DFT results

We ran r2SCAN on r2SCAN+rVV10 geometries on a surface W atom (bonded to H and 10 W, and to Mo of the adsorbate; level with the adsorbate-free surface's top heavy atom) beside reacted Mo(NMe2)4 (split into C8H22MoN4 (on W) and 2 × H (on W)) on bare W(110) (coverage 0.88 per nm²) (remark: other products may be lower) and found that its initial-state Bader charge of W (no core hole) is 0.16 e and its q_Bader(W) with the core hole (hole charge included) is -0.48 e.